Relaxed structures from a DFT study of Ti on Si's site at the C core of the 90° Shockley partial in SiC (F-43m)

They can include metastable forms and reference structures, such as a clean host or a free molecule. Learned potentials proposed many of the starting structures, and made any amorphous part.

The defect in the dipole's cell (C288Si287Ti), relaxed in r2SCAN:
576
Lattice="15.0888 -15.1411 0.0158 16.9147 15.1411 -0.0209 0 0 12.3218" pbc="T T T"
Si 17.461 -12.295 0.015
C 12.052 -10.415 0.01
C 17.401 -10.414 0.016
Si 13.836 -9.779 0.01
C 8.434 -7.881 0.019
C 13.82 -7.883 0.008
C 19.154 -7.87 0.011
Si 15.609 -7.254 0.024
Si 20.917 -7.255 0.005
Si 10.23 -7.24 0.009
C 15.646 -5.361 0.007
C 20.932 -5.381 0.007
Si 22.704 -4.786 0.023
Si 6.599 -4.695 0.011
Si 12.088 -4.713 0.003
Si 17.435 -4.733 0.003
C 22.756 -2.901 0.024
C 27.846 -2.918 0.007
C 6.524 -2.804 0.006
C 12.193 -2.821 0.002
C 17.539 -2.843 0
Si 2.874 -2.197 0.011
Si 14.03 -2.186 0.008
C 2.615 -0.311 0.032
C 14.292 -0.305 0.006
Si 0.81 0.318 0.004
Si 6.051 0.36 0.017
C 16.277 2.215 -0.001
C 27.267 2.157 0.005
Si 18.079 2.844 -0.005
Si 29.043 2.829 -0.007
Si 12.824 2.901 0
C 18.152 4.735 0.001
C 23.546 4.682 0.029
C 12.867 4.766 0.005
Si 25.348 5.332 0.005
Si 14.629 5.379 0.002
Si 19.949 5.355 0.005
C 9.343 7.241 -0.003
C 14.636 7.256 0.005
C 19.965 7.253 0.002
Si 11.106 7.852 0.019
Si 16.4 7.888 0
Si 21.754 7.888 0.007
C 11.083 9.715 0.047
C 16.363 9.775 -0.004
C 21.73 9.789 -0.004
Si 12.828 10.355 0.005
Si 18.127 10.409 -0.007
C 18.03 12.297 -0.015
Si 14.471 12.907 -0.017
Si 10.914 0.502 0.138
Si 23.542 2.756 0.065
Si 24.525 -2.324 0.171
C 25.057 -0.5 0.607
Si 8.814 0.505 1.165
C 26.591 -0.494 1.316
C 9.408 -2.731 1.449
C 13.052 -12.936 1.546
C 14.739 -10.407 1.549
C 20.035 -10.37 1.532
Si 16.508 -9.774 1.549
C 11.126 -7.885 1.548
C 21.784 -7.883 1.54
Si 12.926 -7.253 1.549
Si 18.266 -7.252 1.546
C 12.965 -5.351 1.548
C 18.294 -5.369 1.544
C 7.548 -5.297 1.548
Si 20.07 -4.754 1.545
Si 9.365 -4.659 1.509
Si 14.771 -4.726 1.548
C 20.151 -2.869 1.54
C 14.878 -2.832 1.549
Si 16.697 -2.202 1.539
Si 11.336 -2.149 1.527
C 22.172 -0.382 1.489
C 16.936 -0.316 1.526
Si 18.761 0.312 1.498
Si 30.174 0.311 1.511
C 3.264 2.222 1.536
C 13.647 2.224 1.542
C 18.96 2.2 1.528
C 8.45 2.319 1.465
Si 20.794 2.805 1.533
Si 4.984 2.901 1.517
Si 10.201 2.947 1.524
Si 15.425 2.852 1.541
C 15.495 4.739 1.542
C 20.845 4.71 1.543
C 26.242 4.667 1.539
C 10.221 4.796 1.538
Si 6.7 5.401 1.508
Si 11.99 5.382 1.544
Si 17.274 5.369 1.541
C 17.29 7.26 1.541
Si 13.749 7.873 1.547
Si 19.07 7.891 1.54
C 13.715 9.75 1.548
C 19.04 9.787 1.536
Si 15.463 10.395 1.536
Si 20.82 10.43 1.535
C 15.371 12.28 1.524
Si 17.109 12.929 1.524
C 16.887 14.82 1.519
Si 14.815 -12.297 1.55
Si 11.13 -9.803 1.552
C 16.493 -7.885 1.558
Si 23.552 -7.294 1.551
Si 7.54 -7.23 1.56
C 23.545 -5.446 1.559
Si 25.294 -4.838 1.625
C 3.824 -2.814 1.555
Si 21.926 -2.272 1.554
Si 26.966 -2.33 1.555
Si 5.61 -2.145 1.568
C 5.337 -0.259 1.613
C 11.756 -0.297 1.59
Si 3.482 0.339 1.565
Si 13.499 0.334 1.56
Si 26.268 2.727 1.552
Si 22.652 5.329 1.568
C 11.99 7.244 1.556
C 22.663 7.253 1.55
C 25.265 -2.995 1.715
C 24.383 2.107 1.657
Si 23.92 0.232 1.869
C 9.091 -0.276 2.893
Si 8.599 -2.103 3.021
C 29.278 -0.336 3.011
Si 21.341 0.269 3.019
Si 27.402 0.265 2.963
Si 7.58 2.946 3.014
C 7.583 4.8 3.042
C 15.716 -12.928 3.089
Si 17.467 -12.29 3.092
C 12.05 -10.422 3.089
C 17.398 -10.406 3.087
Si 13.834 -9.782 3.087
Si 19.153 -9.763 3.081
C 8.439 -7.883 3.096
C 13.822 -7.886 3.086
C 19.137 -7.89 3.083
Si 15.607 -7.255 3.085
Si 20.9 -7.275 3.08
Si 10.233 -7.23 3.084
C 15.645 -5.364 3.084
C 20.906 -5.417 3.085
C 10.255 -5.301 3.071
Si 22.672 -4.846 3.092
Si 12.079 -4.702 3.087
Si 17.433 -4.735 3.083
Si 6.651 -4.637 3.093
C 22.678 -3.02 3.089
C 27.849 -2.903 3.102
C 12.164 -2.803 3.096
C 17.536 -2.847 3.08
C 6.645 -2.67 3.091
Si 2.866 -2.2 3.089
Si 14.023 -2.187 3.09
Si 19.327 -2.223 3.077
C 2.623 -0.311 3.087
C 14.296 -0.304 3.111
C 19.547 -0.335 3.056
Si 0.823 0.321 3.07
Si 10.864 0.348 3.091
Si 16.104 0.326 3.086
C 11.015 2.239 3.06
C 16.285 2.214 3.078
C 21.658 2.157 3.096
C 27.243 2.164 3.064
C 5.825 2.349 3.068
Si 18.086 2.842 3.073
Si 29.032 2.819 3.06
Si 12.789 2.858 3.076
C 12.846 4.738 3.083
C 18.158 4.736 3.078
C 23.544 4.682 3.129
Si 25.35 5.329 3.086
Si 9.345 5.399 3.073
Si 14.618 5.365 3.082
Si 19.955 5.358 3.082
C 14.629 7.245 3.085
C 9.344 7.252 3.082
C 19.974 7.264 3.08
Si 11.111 7.847 3.102
Si 16.396 7.883 3.081
Si 21.768 7.905 3.085
C 11.093 9.699 3.129
C 16.36 9.77 3.076
C 21.761 9.829 3.075
Si 12.828 10.358 3.094
Si 18.124 10.406 3.074
C 18.025 12.294 3.064
Si 14.466 12.916 3.056
Si 6.015 0.499 3.215
Si 23.532 2.758 3.185
Si 24.358 -2.348 3.267
C 23.845 -0.514 3.732
Si 8.107 0.51 4.252
C 22.305 -0.502 4.404
C 26.734 -0.381 4.548
C 8.439 2.32 4.55
C 13.038 -12.939 4.622
Si 14.809 -12.302 4.628
C 14.735 -10.41 4.628
C 20.033 -10.367 4.629
Si 11.148 -9.78 4.629
Si 16.506 -9.777 4.625
C 11.136 -7.872 4.622
C 16.49 -7.888 4.614
C 21.786 -7.882 4.618
Si 18.263 -7.256 4.621
Si 23.552 -7.284 4.636
Si 7.538 -7.231 4.635
Si 12.932 -7.248 4.623
C 12.971 -5.35 4.621
C 18.289 -5.376 4.624
C 23.547 -5.429 4.644
C 7.547 -5.301 4.632
Si 20.063 -4.767 4.623
Si 9.363 -4.662 4.622
Si 14.774 -4.726 4.622
C 20.137 -2.893 4.621
C 3.807 -2.833 4.623
C 14.885 -2.837 4.623
C 9.401 -2.733 4.619
Si 21.908 -2.329 4.611
Si 26.961 -2.273 4.632
Si 16.699 -2.203 4.621
Si 5.575 -2.147 4.628
C 16.939 -0.317 4.621
Si 3.42 0.33 4.645
Si 13.435 0.346 4.646
Si 18.742 0.316 4.603
Si 30.153 0.309 4.57
C 3.257 2.222 4.62
C 13.635 2.226 4.62
C 18.948 2.206 4.617
Si 15.422 2.849 4.617
Si 20.774 2.82 4.621
Si 26.338 2.807 4.637
Si 4.98 2.906 4.619
Si 10.195 2.902 4.598
C 15.492 4.736 4.621
C 20.838 4.72 4.627
C 26.278 4.712 4.622
C 10.217 4.767 4.609
Si 22.645 5.341 4.648
Si 6.702 5.399 4.593
Si 11.984 5.371 4.626
Si 17.274 5.366 4.619
C 11.989 7.237 4.638
C 17.288 7.256 4.62
C 22.66 7.259 4.629
Si 13.748 7.868 4.627
Si 19.068 7.886 4.62
C 13.717 9.742 4.627
C 19.036 9.78 4.614
Si 15.463 10.396 4.615
Si 20.814 10.421 4.614
C 15.37 12.285 4.602
Si 17.11 12.93 4.601
C 16.889 14.822 4.583
Si 25.303 -4.826 4.683
C 25.28 -2.975 4.739
Si 11.294 -2.152 4.65
C 5.164 -0.285 4.682
C 11.574 -0.267 4.694
C 24.556 2.142 4.741
Si 24.989 0.258 4.954
C 7.826 -0.285 5.962
Si 21.514 0.26 6.048
Si 15.608 -7.254 6.148
C 10.269 -5.327 6.149
Si 8.319 -2.138 6.094
C 19.634 -0.337 6.102
C 29.361 -0.341 6.125
Si 27.567 0.263 6.081
C 21.689 2.158 6.137
C 5.875 2.255 6.144
Si 7.589 2.933 6.102
C 7.58 4.789 6.128
Si 9.346 5.387 6.148
C 18.03 12.297 6.146
Si 14.471 12.907 6.143
C 15.709 -12.931 6.17
Si 17.461 -12.295 6.168
C 12.052 -10.415 6.171
C 17.401 -10.414 6.16
Si 13.836 -9.779 6.17
Si 19.152 -9.746 6.16
C 8.434 -7.881 6.174
C 13.82 -7.883 6.166
C 19.154 -7.87 6.155
Si 20.917 -7.255 6.157
Si 10.23 -7.24 6.159
C 15.646 -5.36 6.164
C 20.932 -5.381 6.166
Si 22.704 -4.786 6.182
Si 6.599 -4.695 6.172
Si 12.088 -4.713 6.161
Si 17.435 -4.732 6.164
C 22.756 -2.901 6.184
C 27.846 -2.918 6.168
C 6.524 -2.804 6.167
C 12.193 -2.821 6.16
C 17.539 -2.843 6.162
Si 2.874 -2.197 6.172
Si 14.03 -2.186 6.158
Si 19.339 -2.22 6.153
C 2.615 -0.311 6.193
C 14.292 -0.305 6.161
Si 0.81 0.318 6.164
Si 16.092 0.327 6.151
Si 6.051 0.36 6.178
C 16.277 2.215 6.158
C 27.267 2.157 6.166
C 11.072 2.347 6.154
Si 18.079 2.844 6.155
Si 23.542 2.756 6.226
Si 29.043 2.829 6.155
Si 12.824 2.901 6.161
C 18.152 4.735 6.161
C 23.546 4.683 6.189
C 12.867 4.766 6.166
Si 25.348 5.332 6.164
Si 14.629 5.379 6.163
Si 19.949 5.355 6.165
C 9.343 7.241 6.158
C 14.636 7.256 6.167
C 19.965 7.254 6.163
Si 11.106 7.852 6.18
Si 16.4 7.888 6.161
Si 21.753 7.888 6.167
C 11.083 9.715 6.208
C 16.363 9.774 6.157
C 21.73 9.789 6.157
Si 12.828 10.355 6.166
Si 18.127 10.409 6.154
Si 24.525 -2.324 6.33
Si 10.914 0.502 6.299
C 25.057 -0.501 6.767
Si 8.814 0.505 7.327
C 26.591 -0.495 7.476
C 16.543 -7.921 7.62
C 9.409 -2.732 7.61
C 22.173 -0.381 7.65
C 8.449 2.319 7.627
C 13.051 -12.939 7.707
Si 14.814 -12.3 7.71
C 14.737 -10.41 7.709
C 20.032 -10.368 7.691
Si 11.124 -9.807 7.712
Si 16.513 -9.789 7.698
C 11.109 -7.887 7.698
C 21.78 -7.883 7.698
Si 12.906 -7.257 7.7
Si 23.55 -7.294 7.711
Si 7.541 -7.23 7.719
Si 18.282 -7.25 7.695
C 12.965 -5.351 7.707
C 18.298 -5.366 7.703
C 23.545 -5.446 7.719
C 7.548 -5.297 7.708
Si 20.073 -4.752 7.705
Si 9.366 -4.66 7.669
Si 14.769 -4.708 7.697
C 20.154 -2.867 7.7
C 3.824 -2.814 7.716
C 14.874 -2.817 7.7
Si 21.928 -2.272 7.714
Si 26.967 -2.331 7.715
Si 16.698 -2.197 7.7
Si 5.61 -2.145 7.729
Si 11.338 -2.15 7.687
C 11.757 -0.298 7.75
C 16.936 -0.312 7.686
Si 3.481 0.34 7.724
Si 13.5 0.333 7.719
Si 18.762 0.314 7.659
Si 30.173 0.309 7.671
C 3.262 2.224 7.694
C 13.647 2.223 7.702
C 18.96 2.202 7.689
Si 26.266 2.725 7.713
Si 20.794 2.806 7.694
Si 4.983 2.902 7.677
Si 10.2 2.947 7.686
Si 15.425 2.852 7.701
C 15.495 4.739 7.703
C 20.845 4.71 7.703
C 26.238 4.665 7.699
C 10.221 4.796 7.699
Si 22.652 5.329 7.728
Si 6.698 5.401 7.668
Si 11.99 5.382 7.705
Si 17.274 5.369 7.702
C 11.99 7.244 7.717
C 17.29 7.26 7.702
C 22.664 7.253 7.71
Si 13.748 7.873 7.708
Si 19.07 7.891 7.701
C 13.714 9.75 7.709
C 19.04 9.787 7.697
Si 15.463 10.395 7.697
Si 20.82 10.43 7.696
C 15.371 12.28 7.685
Si 17.109 12.929 7.684
C 16.887 14.819 7.679
Si 25.294 -4.839 7.786
C 5.336 -0.259 7.774
C 24.382 2.107 7.817
C 25.265 -2.996 7.875
Si 23.921 0.232 8.029
C 9.092 -0.277 9.054
Si 27.399 0.26 9.124
C 15.715 -12.929 9.25
C 12.035 -10.441 9.25
C 17.397 -10.407 9.248
Si 13.816 -9.803 9.248
Si 19.151 -9.762 9.242
C 13.707 -7.932 9.247
C 19.137 -7.889 9.243
Ti 15.596 -7.252 9.246
Si 20.901 -7.274 9.241
Si 10.229 -7.231 9.245
C 20.907 -5.416 9.246
C 10.256 -5.302 9.232
C 15.658 -5.247 9.244
Si 12.08 -4.703 9.248
Si 17.447 -4.712 9.244
C 17.549 -2.828 9.241
Si 2.866 -2.199 9.25
Si 19.334 -2.214 9.238
Si 8.6 -2.104 9.182
C 2.623 -0.309 9.248
C 19.55 -0.329 9.217
C 29.278 -0.338 9.172
Si 0.822 0.32 9.231
Si 16.104 0.328 9.247
Si 21.343 0.271 9.179
C 11.015 2.238 9.221
C 16.285 2.215 9.239
C 27.237 2.156 9.225
C 5.823 2.35 9.229
Si 18.086 2.843 9.234
Si 29.025 2.808 9.221
Si 7.579 2.947 9.175
Si 12.79 2.857 9.237
C 12.846 4.737 9.244
C 18.158 4.736 9.239
C 7.581 4.801 9.203
Si 25.348 5.328 9.247
Si 9.343 5.399 9.234
Si 14.618 5.364 9.243
Si 19.955 5.359 9.243
C 14.629 7.245 9.246
C 9.341 7.252 9.243
C 19.975 7.265 9.241
Si 16.396 7.883 9.242
Si 21.769 7.905 9.246
C 16.36 9.77 9.237
C 21.761 9.829 9.236
Si 18.124 10.406 9.234
C 18.025 12.294 9.225
Si 14.466 12.915 9.217
Si 17.466 -12.292 9.253
C 8.436 -7.884 9.257
Si 22.673 -4.846 9.253
Si 6.651 -4.637 9.254
C 22.678 -3.02 9.25
C 27.849 -2.904 9.263
C 12.164 -2.804 9.257
C 6.646 -2.67 9.252
Si 14.023 -2.184 9.251
C 14.296 -0.302 9.272
Si 10.865 0.348 9.252
C 21.658 2.159 9.257
Si 23.531 2.758 9.346
C 23.543 4.682 9.289
Si 11.109 7.847 9.263
C 11.092 9.699 9.29
Si 12.828 10.358 9.255
Si 24.359 -2.348 9.428
Si 6.014 0.5 9.376
C 23.846 -0.514 9.892
Si 8.107 0.51 10.412
C 22.307 -0.501 10.565
C 26.734 -0.383 10.71
Si 30.152 0.306 10.732
C 8.439 2.32 10.71
C 16.889 14.822 10.745
C 13.036 -12.942 10.783
Si 14.807 -12.306 10.789
C 14.733 -10.414 10.79
C 20.031 -10.365 10.792
Si 11.143 -9.784 10.791
Si 16.51 -9.793 10.799
C 11.119 -7.874 10.793
C 21.782 -7.881 10.782
Si 12.911 -7.251 10.795
Si 18.278 -7.255 10.793
Si 23.55 -7.284 10.798
Si 7.54 -7.232 10.798
C 12.971 -5.351 10.784
C 18.293 -5.373 10.785
C 23.547 -5.429 10.806
C 7.548 -5.301 10.794
Si 20.066 -4.765 10.785
Si 25.303 -4.827 10.845
Si 9.363 -4.663 10.784
Si 14.772 -4.709 10.794
C 20.14 -2.891 10.782
C 3.807 -2.833 10.784
C 14.881 -2.822 10.793
C 9.402 -2.734 10.78
Si 21.91 -2.328 10.773
Si 26.961 -2.274 10.793
Si 11.295 -2.152 10.812
Si 16.7 -2.197 10.783
Si 5.575 -2.146 10.789
C 5.164 -0.284 10.843
C 16.939 -0.313 10.783
Si 3.419 0.332 10.807
Si 13.436 0.344 10.809
Si 18.743 0.318 10.764
C 3.255 2.224 10.783
C 13.636 2.225 10.782
C 18.948 2.207 10.778
Si 15.422 2.849 10.778
Si 20.774 2.82 10.782
Si 26.336 2.805 10.798
Si 4.979 2.908 10.781
Si 10.194 2.902 10.759
C 15.493 4.736 10.782
C 20.838 4.721 10.788
C 26.274 4.71 10.783
C 10.216 4.767 10.769
Si 22.645 5.341 10.81
Si 6.7 5.4 10.755
Si 11.984 5.371 10.787
Si 17.274 5.366 10.78
C 11.988 7.236 10.799
C 17.289 7.256 10.781
C 22.661 7.259 10.791
Si 13.748 7.867 10.788
Si 19.069 7.886 10.781
C 13.717 9.742 10.788
C 19.036 9.78 10.774
Si 15.462 10.396 10.776
Si 20.814 10.421 10.775
C 15.37 12.285 10.763
Si 17.11 12.93 10.763
C 16.54 -7.925 10.874
C 25.279 -2.975 10.901
C 11.576 -0.268 10.855
C 24.555 2.14 10.903
Si 24.988 0.258 11.115
C 7.825 -0.284 12.122
Si 21.514 0.26 12.209
Si 27.567 0.263 12.242
C 15.709 -12.931 12.332
Si 19.151 -9.746 12.326
C 10.269 -5.327 12.313
Si 19.339 -2.22 12.314
Si 8.319 -2.138 12.254
C 19.634 -0.337 12.263
C 29.361 -0.341 12.288
Si 16.092 0.327 12.314
C 21.689 2.158 12.299
C 5.875 2.255 12.305
C 11.072 2.347 12.314
Si 7.588 2.933 12.263
C 7.58 4.789 12.289
Si 9.346 5.387 12.308
